When the sublimation Al2(C6H14NO)2(tBu)4(s) → Al2(C6H14NO)2(tBu)4(g) (C6H14NO has SMILES CC(C)(C)NCC[O-]) (molecular crystal, sp. gr. P21/c, Z(primitive) = 2, assumed isotypic with the Ga analogue) is calculated with rev-vdW-DF2 (remark: this method missed its lab check on differences between like compounds; this functional's sublimation energies depend on the pseudopotentials), the static energy of sublimation ΔE_sub, phonons and molecular vibrations excluded is 166.3 kJ mol⁻¹, the estimated sublimation enthalpy ΔH_sub at 298 K (static ΔE_sub − 2RT) is 161.3 kJ mol⁻¹, the static sublimation energy without molecular relaxation is 174.8 kJ mol⁻¹ and the monomer relaxation energy E(optimized) − E(crystal geometry) is -8.6 kJ mol⁻¹.

When the HF/H3O⁺ etching of the Ge-H bond of the GeH2(SiH3)-H cluster (model for SiGe) in water (explicit solvation by 3 extra waters, 1 molar etchant in preassociated form, direct channel, not via an adduct) is calculated with ωB97M-V/SMD//B3LYP-D4 (remark: this method missed its lab check), the ΔG of the reactant complex vs. separated reactants (25 °C) is 32.2 kJ mol⁻¹, the free energy barrier measured from the isolated reactants at 25 °C for forming Ge–F and breaking Ge–H with 3 H transfers is 135.1 kJ mol⁻¹ and the G_rel of the product complex (25 °C, reference: infinitely separated reactants) is 14.0 kJ mol⁻¹.